Calculated properties

Q: What does r2SCAN+rVV10, against HSE06's band edges give for H<sub>i</sub> in 4H-lead diiodide?
A: The distance of the deepest charge transition level from the closer band edge is 1.40 eV, the donor CTL below the CB minimum is 1.40 eV and the interstitial hydrogen acceptor energy E<sub>A</sub> − E<sub>V</sub> is 1.54 eV.

Task: estimate the r2SCAN+rVV10 result for MgCa<sub>26</sub>O<sub>27</sub> (No. 225).
Answer: E<sub>form</sub> -3.3 eV/atom

Q: What does PET-MAD, on structures that it relaxed and DFT didn't give for the (31-2) surface of Hf3Mo2C4 (C2/m) (remark: on (31−2), nearest to Hf and Mo)?
A: The MLIP activation barrier E<sub>a</sub> for dissociation of adsorbed N<sub>2</sub> at MLIP-optimized geometries is 0.42 eV, the N<sub>2</sub> dissociation TS energy from a machine-learning potential on structures it optimized is -0.49 eV and the co-adsorption energy of neighbouring N<sub>2</sub> fragments from a machine-learning interatomic potential at its own optimised geometries is -3.85 eV.

Task: estimate the r2SCAN+rVV10 result for ZnTlAsS<sub>3</sub> (No. 64).
Answer: E<sub>form</sub> -0.5 eV/atom

Q: What does r2SCAN give for Be-doped BAs (10^18.1 cm⁻³) grown at 900 °C with an anion share of 1?
A: The log10 p (cm^-3) is 17.95, the acceptor binding energy is 0.0464 eV and the dopant chemical potential relative to saturation is -0.603 eV.

Task: estimate the DFT (PBE) result for Pt<sub>5</sub>Cs (No. 191).
Answer: net magnetization 0.0 μ_B/atom

Task: estimate the DFT (PBEsol) result for the GaInP<sub>2</sub>/Ga<sub>2</sub>PAs heterostructure with a cation-first interface and +0.9% strain in Ga<sub>2</sub>PAs.
Answer: absolute barrier strain 1.04 %

Q: What does HSE06, with the vacuum from r2SCAN give for chalcopyrite copper aluminum sulfide(101) surface (No. 122)?
A: The ionization energy of the lowest-energy surface (HSE06) is 6.32 eV and the depth of the HSE06 conduction band minimum below the vacuum level is 3.17 eV.